DFT results

1. Li4CuNCl2 (Immm), (100) surface, 7.2 Å film: r²SCAN+D3(BJ) conduction band minimum below the vacuum level 2.67 eV
2. HfVO4 (P21/c), (001) surface, 14.6 Å film: HISS conduction band minimum below the vacuum level 4.22 eV